The (110) surface of TiV2Mo in F-43m (6.5 Å film) was studied in DFT-LDA, where its density of states within about 0.2 eV of the Fermi level equals 1.569 states/eV per atom.
Within DFT (PBEsol), BaNiSn2 in R-3m is found to have a density of states within about 0.2 eV of the Fermi level of 0.444 states/eV per atom, a mean Fermi velocity of 5.773 10⁵ m/s, a shear modulus (Hill average) of 31.16 GPa, a Young's modulus (Hill average) of 79.15 GPa, an elastic constant C11 of 112.2 GPa and an elastic constant C12 of 36.15 GPa.
tetragonal N5 Ti1 Zr4 in I4/m was studied in HSE06 hybrid DFT, where its density of states within about 0.2 eV of the Fermi level equals 0.336 states/eV per atom.
Within WC, the (100) facet of MnP-type RhAs (thickness t = 14.1 Å) is found to have a density of states within about 0.2 eV of the Fermi level of 0.591 states/eV per atom.